Simulation summary

We ran transition-state theory on r2SCAN+rVV10 with RPBE's prefactor on an isolated Zn adatom at the A-type step (square microfacet) of Co(0001) (remark: this method missed its lab check on barriers) and found that its interlayer mass-transport rate per path, hopping mechanism, downward, at 25 °C is 6700 s⁻¹, its interlayer mass-transport rate per path, hopping mechanism, downward, at 100 °C is 340000 s⁻¹, its interlayer mass-transport rate per path, hopping mechanism, downward, at 250 °C is 3e+07 s⁻¹ and its interlayer mass-transport rate per path, hopping mechanism, downward, at 400 °C is 3.5e+08 s⁻¹.
We ran transition-state theory on r2SCAN+rVV10 on a single Fe adatom at a close-packed step of Ag(100) (remark: this method missed its lab check on barriers; the adatom is metastable, as it's lower once it enters or rearranges the surface) and found that its interlayer mass-transport rate per path, hopping mechanism, downward, at 25 °C is 0.026 s⁻¹, its interlayer mass-transport rate per path, hopping mechanism, downward, at 100 °C is 19 s⁻¹, its interlayer mass-transport rate per path, hopping mechanism, downward, at 250 °C is 34000 s⁻¹ and its interlayer mass-transport rate per path, hopping mechanism, downward, at 400 °C is 2.2e+06 s⁻¹.
When a single zirconium adatom at a close-packed step of Mo(110) is calculated with transition-state theory on RPBE with r2SCAN+rVV10's prefactor (remark: the same calculation in r2SCAN+rVV10 missed its lab check on barriers), the interlayer mass-transport rate per path, hopping mechanism, downward, at 25 °C is 9.6e-11 s⁻¹, the interlayer mass-transport rate per path, hopping mechanism, downward, at 100 °C is 3.2e-06 s⁻¹, the interlayer mass-transport rate per path, hopping mechanism, downward, at 250 °C is 0.45 s⁻¹ and the interlayer mass-transport rate per path, hopping mechanism, downward, at 400 °C is 320 s⁻¹.
We ran transition-state theory on RPBE with r2SCAN+rVV10's prefactor on an isolated Bi adatom at the A-type step (square microfacet) of Au(111) (remark: the same calculation in r2SCAN+rVV10 missed its lab check on barriers) and found that its interlayer mass-transport rate per path, hopping mechanism, downward, at 25 °C is 130000 s⁻¹, its interlayer mass-transport rate per path, hopping mechanism, downward, at 100 °C is 3.4e+06 s⁻¹, its interlayer mass-transport rate per path, hopping mechanism, downward, at 250 °C is 1.4e+08 s⁻¹ and its interlayer mass-transport rate per path, hopping mechanism, downward, at 400 °C is 1.1e+09 s⁻¹.